Cu2VO3(AsO4) in Cm
functional: r2SCAN+U with the gap of HSE06, with independent particles
k (film, λ = 365 nm): 0.00
film RI at 365 nm: 2.25

Y4PtCu3 in Pmm2, No. 25
functional: r2SCAN, with independent particles
k (film, λ = 365 nm): 1.93
film RI at 365 nm: 2.04

MnGe2Te4 in R-3m
functional: r2SCAN, with independent particles
k (film, λ = 365 nm): 2.49
film RI at 365 nm: 3.05

NiTaO4 in I4_1md, No. 109
functional: r2SCAN with the gap of HSE06, with independent particles
k (film, λ = 365 nm): 0.69
film RI at 365 nm: 2.19

Cu2CdSnTe3Se in Cm, No. 8
functional: r2SCAN+rVV10 with the gap of HSE06, with independent particles
k (film, λ = 365 nm): 1.18
film RI at 365 nm: 3.14

PtZnGe in F-43m
functional: r2SCAN, with independent particles
k (film, λ = 365 nm): 2.00
film RI at 365 nm: 2.70

YRh2 in Fd-3m, No. 227
functional: r2SCAN, with independent particles
k (film, λ = 365 nm): 3.07
film RI at 365 nm: 1.89

YPt4Ag in F-43m
functional: r2SCAN+rVV10, with independent particles
k (film, λ = 365 nm): 2.71
film RI at 365 nm: 1.86

La6HfO12 in R-3
functional: r2SCAN, with independent particles
k (film, λ = 365 nm): 0.00
film RI at 365 nm: 1.94

NaCrSe2 in R-3m
functional: r2SCAN with the gap of HSE06, with independent particles
k (film, λ = 365 nm): 1.16
film RI at 365 nm: 2.62

double perovskite strontium copper tellurate
functional: r2SCAN+U with the gap of HSE06, with independent particles
k (film, λ = 365 nm): 0.00
film RI at 365 nm: 2.17

TaVCo4 in F-43m, No. 216
functional: r2SCAN, with independent particles
k (film, λ = 365 nm): 3.43
film RI at 365 nm: 2.74

Tb2NiSi3 in P6/mmm, No. 191
functional: r2SCAN, with independent particles
k (film, λ = 365 nm): 2.32
film RI at 365 nm: 2.84

inverse trirutile Cr2WO6 in P4_2/mnm, No. 136
functional: r2SCAN+U with the gap of HSE06, with independent particles
k (film, λ = 365 nm): 0.15
film RI at 365 nm: 2.97

SnMoO2 in C2/m, No. 12
functional: r2SCAN, with independent particles
k (film, λ = 365 nm): 1.73
film RI at 365 nm: 1.57

BaLaCuO2(BO3) in P4bm, No. 100
functional: r2SCAN with the gap of HSE06, with independent particles
k (film, λ = 365 nm): 0.35
film RI at 365 nm: 2.80

LiSc3O4 in I4/mmm
functional: r2SCAN, with independent particles
k (film, λ = 365 nm): 0.25
film RI at 365 nm: 0.94

Tc3P in I-42m, No. 121
functional: r2SCAN, with independent particles
k (film, λ = 365 nm): 3.43
film RI at 365 nm: 2.93

Ag (silver)
functional: r2SCAN, with independent particles
k (film, λ = 365 nm): 0.93
film RI at 365 nm: 1.25

YSc2O4 in Cmcm
functional: r2SCAN, with independent particles
k (film, λ = 365 nm): 0.10
film RI at 365 nm: 1.71

SrCaZn2 in Pmc21
functional: r2SCAN, with independent particles
k (film, λ = 365 nm): 1.68
film RI at 365 nm: 1.10

BaAu9Zn3 in C2/m, No. 12
functional: r2SCAN, with independent particles
k (film, λ = 365 nm): 2.09
film RI at 365 nm: 1.48

Sr2Au9Zn3 in C222, No. 21
functional: r2SCAN+rVV10, with independent particles
k (film, λ = 365 nm): 2.13
film RI at 365 nm: 1.59

Gd3BiO3 in C2/m, No. 12
functional: r2SCAN with the gap of HSE06, with independent particles
k (film, λ = 365 nm): 1.43
film RI at 365 nm: 2.77